When a parallel-aligned CaI2 homobilayer with AbC/AbC registry (sites lettered from the bottom, anions in capitals) is calculated with rev-vdW-DF2 (remark: not checked against measurements; sensitive to the choice of valence shells), the interlayer spacing d (between the facing atomic planes) is 3.412 angstrom.